DFT-HSE06 predicts that the Y₂ZrIr₃ (101̄0) surface (P6₃/mmc) (film thickness 4.9 Å) (remark: doubtful: it includes the strain energy of another functional's geometry) has a γ_surf of 1.90 J/m2.
DFT-PBEsol predicts that neutral antisite Al on the Ge sublattice (AlGe) in GeAl₂O₄ (Ama2) (42-site supercell) (remark: doubtful) has a calculated widest band gap in the vicinity of the Fermi level of 1.903 eV.
DFT-PBEsol gives Ba₃NiRu₂Ir₃Sb₆ (F222) a V/N of 23.9 Å³/atom.
DFT-r2SCAN gives IrCo5 (P-62m) a net magnetization of 1.63 μ_B/atom.